DFT results

- OH-terminated α-cristobalite SiO2(101) with 4.9 single Si-OH groups per nm², band of the C-H stretch of CH2 bonded to C and N (the higher in wavenumber of 2 such; one mode per cell) at the reacting site after the step O-H* + SiMe3(NEt2) → O-SiMe2(NEt2)* + CH4, cell area 1.6 nm²: rev-vdW-DF2 (remark: not checked against measurements; the product may have lower forms) IR intensity per cell from the dynamic dipole normal to the surface 1.5 km/mol